DFT results

Ge impurity at the (10-12) symmetric tilt boundary with [1-210] tilt axis in hexagonal close-packed Ru, A = 0.69 nm² per solute | RPBE (remark: the same calculation in r2SCAN missed its lab check) | segregation energy from a substitutional site in bulk Ru (negative if bound) (most stable site) -0.75 eV